Simulation summary

| Crystal | Case | Theory | Remark | Result |
|---|---|---|---|---|
| a-SiO2 with a surface OH coverage of 4.1 per nm² | reaction [C4H7O2]* + Hf(NMe2)4 → NMe2* + [C4H7O2]Hf(NMe2)3 (Hf(NMe2)4 = tetrakis(dimethylamido)hafnium) at a full inhibitor layer of butanoic acid (bound by nPrCOOH + OH* → C4H7O2* + H2O; 3.4 per nm²), less one molecule per cell,, in-plane cell area 1.45 nm² | r²SCAN+rVV10 | an unconfirmed saddle; one patch of a glass that a learned potential made; the slab has a lower form | length of the reacting Hf–O bond in the transition-state structure 3.21 angstrom; length of the reacting N–Si bond in the transition-state structure 2.95 angstrom; length of the reacting Hf–N bond in the transition-state structure 2.20 angstrom; length of the reacting O–Si bond in the transition-state structure 1.96 angstrom |
| Ru(0001) (clean surface) | reaction Hf(OtBu)4 → Hf(OtBu)3* + OtBu* (Hf(OtBu)4 = tetrakis(tert-butoxo)hafnium) at a full inhibitor layer of pyridine (bound by pyridine → pyridine*; 2.5 per nm²), in-plane cell area 1.57 nm² | r²SCAN+rVV10 | the inhibitors move aside, over an unknown barrier | length of the reacting Hf–O bond in the transition-state structure 3.08 angstrom; length of the reacting O–Ru bond in the transition-state structure 2.36 angstrom |
| W(110) (clean surface) | reaction Hf(OiPr)4 → Hf(OiPr)3* + OiPr* (Hf(OiPr)4 = tetraisopropoxohafnium) at a full inhibitor layer of acetic acid (bound by AcOH → C2H3O2* + ½ H2; 7.4 per nm²), less one molecule per cell,, in-plane cell area 1.48 nm² | r²SCAN+rVV10 | the inhibitors move aside, over an unknown barrier | length of the reacting Hf–O bond in the transition-state structure 2.79 angstrom; length of the reacting O–W bond in the transition-state structure 3.35 angstrom |
| m-ZrO2(-111) hydroxylated with 4.5 bridging OH nm⁻² | reaction [C2H3O2]* + Hf(NMe2)4 → NMe2* + [C2H3O2]Hf(NMe2)3* (Hf(NMe2)4 = tetrakis(dimethylamido)hafnium) at a full inhibitor layer of acetic acid (bound by AcOH + OH* → C2H3O2* + H2O; 4.5 per nm²), less one molecule per cell,, in-plane cell area 1.33 nm² | r²SCAN+rVV10 | an unconfirmed saddle | length of the reacting Hf–O bond in the transition-state structure 2.02 angstrom; length of the reacting N–Zr bond in the transition-state structure 2.15 angstrom; length of the reacting Hf–N bond in the transition-state structure 3.30 angstrom; length of the reacting O–Zr bond in the transition-state structure 3.59 angstrom |
| Cu(111) (clean surface) | reaction [C5H7O2]* + Hf(NMe2)4 → NMe2* + [C5H7O2]Hf(NMe2)3* (Hf(NMe2)4 = tetrakis(dimethylamido)hafnium) at a full inhibitor layer of acetylacetone (enol) (bound by Hacac → C5H7O2* + ½ H2; 2.7 per nm²), in-plane cell area 1.48 nm² | r²SCAN+rVV10 | an unconfirmed saddle | length of the reacting Hf–O bond in the transition-state structure 2.15 angstrom; length of the reacting Hf–N bond in the transition-state structure 3.06 angstrom; length of the reacting N–Cu bond in the transition-state structure 2.02 angstrom |
| amorphous Si3N4 film surface with NH2 and NH site densities of 4.3 and 4.3 nm⁻², respectively | reaction [C5H7O2]* + HfCpCl3 → Cl* + [C5H7O2]Hf(C5H5)Cl2 (HfCpCl3 = trichloro(cyclopentadienyl)hafnium) at a full inhibitor layer of acetylacetone (enol) (bound by Hacac + NH2* → C5H7O2* + NH3; 3.4 per nm²), less one molecule per cell,, in-plane cell area 1.16 nm² | r²SCAN+rVV10 | one patch of a glass that a learned potential made; the slab has a lower form | length of the reacting Hf–O bond in the transition-state structure 4.06 angstrom; length of the reacting Cl–Si bond in the transition-state structure 2.73 angstrom; length of the reacting Hf–Cl bond in the transition-state structure 3.26 angstrom; length of the reacting O–Si bond in the transition-state structure 1.81 angstrom |
| bare Pt(111) | reaction [C2H3O2]* + HfCl4 → Cl* + [C2H3O2]HfCl3* at a full inhibitor layer of acetic acid (bound by AcOH → C2H3O2* + ½ H2; 7.2 per nm²), 1.67 nm² cell | r²SCAN+rVV10 | an inhibitor lifts off the surface, over an unknown barrier; an unconfirmed saddle; includes a rearrangement of the surface | length of the reacting Hf–O bond in the transition-state structure 2.09 angstrom; length of the reacting Hf–Cl bond in the transition-state structure 3.53 angstrom; length of the reacting Cl–Pt bond in the transition-state structure 2.95 angstrom |
| bare Mo(110) | reaction [C2H3O]* + Hf(NMe2)4 → NMe2* + [C2H3O]Hf(NMe2)3* (Hf(NMe2)4 = tetrakis(dimethylamido)hafnium) at a full inhibitor layer of acetic acid (bound by AcOH → C2H3O* + O* + ½ H2; 3.9 per nm²), 1.54 nm² cell | r²SCAN+rVV10 | - | length of the reacting Hf–O bond in the transition-state structure 2.38 angstrom; length of the reacting Hf–N bond in the transition-state structure 2.94 angstrom; length of the reacting N–Mo bond in the transition-state structure 2.20 angstrom |
| wurtzite-structure (B4) CoO(0001) with 5.7 bridging OH per nm², standing in for the native oxide of cobalt | reaction HfCl4 → HfCl3* + Cl* at a full inhibitor layer of acetic acid (bound by AcOH + OH* → C2H3O2* + H2O; 5.7 per nm²), in-plane cell area 1.40 nm² | r²SCAN+rVV10 | an unconfirmed saddle | length of the reacting Hf–O bond in the transition-state structure 2.82 angstrom; length of the reacting Cl–Co bond in the transition-state structure 2.48 angstrom; length of the reacting Hf–Cl bond in the transition-state structure 2.63 angstrom |
| amorphous HfO2 with 6.7 OH per nm² | reaction [C2H5O]* + Hf(NMe2)4 → NMe2* + [C2H5O]Hf(NMe2)3 (Hf(NMe2)4 = tetrakis(dimethylamido)hafnium) at a full inhibitor layer of ethanol (bound by EtOH + OH* → C2H5O* + H2O; 5.9 per nm²), less one molecule per cell,, 1.19 nm² cell | r²SCAN+rVV10 | an unconfirmed saddle; one patch of a glass that a learned potential made | shorter active Hf-O distance in the transition state 2.22 angstrom; longer forming-or-breaking Hf-O distance at the TS 2.44 angstrom; shorter active N-Hf distance in the transition state 2.10 angstrom; longer forming-or-breaking N-Hf distance at the TS 3.24 angstrom |